Simulation summary

Crystal & Symmetry & Case & Theory & Remark & Result \\
\hline
SnGe$_{4}$C (010) surface & Cm & 3.8 Å thin film & r2SCAN & - & conduction band minimum below the vacuum level 4.03 eV \\
ordered SrMg$_{0.5}$Zn$_{0.5}$ & - & thin (110)-oriented layer, thickness ≈ 8 Å, In substituted for the outermost Mg & LDA & doubtful & density of electronic states g(E) within roughly 0.2 eV on either side of the Fermi level 0.951 states/eV per atom \\